With optB88-vdW, we obtain for the FeB-type ZrSi(100) surface (6.9-Å-thick slab) an average DOS within approximately ±0.2 eV of the Fermi level of 0.603 states/eV per atom.
With GGA-PBEsol, we obtain for the (110) surface of Heusler MnNi2Sn [Fm-3m] (4.2 Å film) an average DOS within approximately ±0.2 eV of the Fermi level of 0.722 states/eV per atom, a spin polarisation in the vicinity of the Fermi level of -18.15 % and a max. atomic spin moment ms of 3.573 μ_B.
With GGA-PBE, we obtain for a (100)-oriented surface of cobalt hafnium silicide Co2HfSi2 [#139] (7.5-Å-thick slab) an average DOS within approximately ±0.2 eV of the Fermi level of 0.999 states/eV per atom.
Calculations on a (010)-oriented surface of Ga2Al3 intermetallic [#12] (10.3-Å-thick slab) with r²SCAN (remark: doubtful) yield an average DOS within approximately ±0.2 eV of the Fermi level of 0.459 states/eV per atom.
With GGA-PBE, we obtain for the Si2CGe(11-20) surface [#156] (3.4-Å-thick slab) an average DOS within approximately ±0.2 eV of the Fermi level of 0.105 states/eV per atom.
With GGA-PBE, we obtain for a (100)-oriented surface of WPtNi intermetallic [#44] (4.1-Å-thick slab) an average DOS within approximately ±0.2 eV of the Fermi level of 1.047 states/eV per atom.
With PBE+D3(BJ), we obtain for a 2D form of HfSTe [#156] (3L) an average DOS within approximately ±0.2 eV of the Fermi level of 0.226 states/eV per atom.
Calculations on a thin film exposing the (001) face of W (≈14 Å thick, W → Ta substitution at the outermost W sites) with GGA-PBEsol yield an average DOS within approximately ±0.2 eV of the Fermi level of 0.892 states/eV per atom.
Calculations on the (100) surface of W2CoPtP2 [Pmn21] (4.0 Å film) with GGA-PBE yield an average DOS within approximately ±0.2 eV of the Fermi level of 1.042 states/eV per atom.
With WC, we obtain for MnFeNi2 [Pmmm] an average DOS within approximately ±0.2 eV of the Fermi level of 1.837 states/eV per atom, an average Fermi velocity of 1.471 10⁵ m/s, a spin polarisation in the vicinity of the Fermi level of 2.46 % and a max. atomic spin moment ms of 3.084 μ_B.
Calculations on the (010) surface of W3GeSi5 [Fmm2] (6.8 Å film) with GGA-PBEsol yield an average DOS within approximately ±0.2 eV of the Fermi level of 0.693 states/eV per atom.
Calculations on a (101)-oriented surface of titanium antimonide TiSb2 [#140] (8.7-Å-thick slab) with r²SCAN yield an average DOS within approximately ±0.2 eV of the Fermi level of 0.591 states/eV per atom.
With GGA-PBE, we obtain for the orthorhombic NiGe(100) surface (5.4-Å-thick slab) (remark: doubtful) an average DOS within approximately ±0.2 eV of the Fermi level of 0.666 states/eV per atom.
With GGA-PBEsol, we obtain for the WGeSi(100) surface [#107] (4.9-Å-thick slab) an average DOS within approximately ±0.2 eV of the Fermi level of 0.466 states/eV per atom.
Calculations on 1T-PtSe2 with PBE+D3(BJ) yield an average DOS within approximately ±0.2 eV of the Fermi level of 0.252 states/eV per atom.
Calculations on a thin film exposing the (001) face of lithium titanium oxide LiTiO2 (≈8 Å thick, Ti → Ni substitution at the outermost Ti sites) with GGA-PBEsol yield an average DOS within approximately ±0.2 eV of the Fermi level of 0.298 states/eV per atom, a spin polarisation in the vicinity of the Fermi level of -45.77 % and a max. atomic spin moment ms of 1.055 μ_B.